Computed values

Co2AlSi in Fm-3m (magnetic ordering: ferromagnetic) was studied in OFR2, where its theoretical band gap equals 0.0 eV.
Within BEEF-vdW, Al7PAs4Sb2 in R3m is found to have a hole mass (harmonic mean over directions) of 0.285 m_e, a shear modulus (Hill average) of 36.72 GPa, a Young's modulus (Hill average) of 91.89 GPa, an elastic constant C11 of 116.3 GPa and an elastic constant C12 of 35.97 GPa.
Within PBEsol, Mn2AlIn in P4/mmm is found to have a longitudinal speed of sound in a polycrystal of 5.524 km/s, a transverse speed of sound in a polycrystal of 3.148 km/s and an elastic Debye temperature of 426.5 K.
Within PBEsol, Ba3Sr2CaPd3Ag3 in C2 (-2% biaxial strain in the (100) plane) is found to have a density of states within about 0.4 eV of the Fermi level of 0.513 states/eV per atom, an energy relative to the unstrained cell of 5.087 meV/atom and a mean in-plane stress, positive in tension of -1.458 GPa.
MgCd4S4Se in Imm2 was studied in r2SCAN, where its hole mass (harmonic mean over directions) equals 0.473 m_e.
Within SevenNet-0 (machine-learned potential), TaW7 in C2/m is found to have a volume of 16 Å³/atom.
Within HSE12s, LaCrCl2F4 in I4/mmm ((001)-plane biaxial strain: +2%) is found to have a largest spin moment on one atom of 2.904 μB.
Within SevenNet-0 (machine-learned potential), Y4Zn3Ga in R-3m (pressure: 2 GPa) is found to have a volume of 22 Å³/atom.
AlTi4W5 in P4/mmm was studied in SevenNet-0 (machine-learned potential) (remark: doubtful: it relaxed to a cell whose proportions differ from the given one's by over 8%), where its volume equals 16 Å³/atom.
Within rVV10, C4Cl3CoO4Si in R3 is found to have a shear modulus (Hill average) of 3.88 GPa, a Young's modulus (Hill average) of 10.38 GPa, an elastic constant C11 of 17.26 GPa, an elastic constant C12 of 10.70 GPa and an elastic constant C13 of 2.76 GPa.
Within PBEsol, Rb4Al5In in Imm2 is found to have a volume of 32 Å³/atom.
Within PBEsol, W2Hf2C3 in C2/m is found to have a formation energy of -0.6 eV/atom.